{"compound": "Cu(100) (clean surface)", "system": "ordered monolayer of the phosphonic acid C18H39O3P (R-PO(OH)2 → RPO3* + H2, R = octadecyl), 4.51 molecules per nm², 2 per cell", "method": "rev-vdW-DF2", "no. of gauche bonds in tails [per cell]": 0, "⟨N_bonds⟩ (molecule–surface) [per molecule]": 4, "mean molecule–substrate oxygen–copper bond distance [Å]": 1.98}
{"compound": "adsorbate-free α-Al2O3(0001)", "system": "ordered monolayer of the thiol C11H25NS (R-SH → RS* + H*, R = 11-aminoundecyl, H* on a surface anion), 2.56 molecules per nm², 1 per cell", "method": "rev-vdW-DF2", "no. of gauche bonds in tails [per cell]": 0, "⟨N_bonds⟩ (molecule–surface) [per molecule]": 1, "bond distance between the adsorbate S and the surface Al [Å]": 2.21}
{"compound": "pristine (-111) facet of monoclinic-phase HfO2", "system": "ordered monolayer of the phosphonic acid C8H19O3P (R-PO(OH)2 → RPO3H* + H*, R = octyl, H* on a surface anion), 2.29 molecules per nm², 1 per cell", "method": "rev-vdW-DF2", "remark": "protons moved, so the layer isn't quite the equation's product", "no. of gauche bonds in tails [per cell]": 0, "⟨N_bonds⟩ (molecule–surface) [per molecule]": 3, "mean molecule–substrate oxygen–hafnium bond distance [Å]": 2.16}
{"compound": "Ru(0001) (clean surface)", "system": "ordered monolayer of the thiol C11H25NS (R-SH → RS* + ½ H2, R = 11-aminoundecyl), 5.29 molecules per nm², 1 per cell", "method": "rev-vdW-DF2", "no. of gauche bonds in tails [per cell]": 0, "⟨N_bonds⟩ (molecule–surface) [per molecule]": 3, "mean molecule–substrate sulfur–ruthenium bond distance [Å]": 2.35}
{"compound": "W(110) (clean surface)", "system": "ordered monolayer of the alkyne C20H38 (R-C≡CH → RCC* + ½ H2, R = octadecyl), 4.04 molecules per nm², 2 per cell", "method": "rev-vdW-DF2", "no. of gauche bonds in tails [per cell]": 0, "⟨N_bonds⟩ (molecule–surface) [per molecule]": 6, "mean molecule–substrate carbon–tungsten bond distance [Å]": 2.21}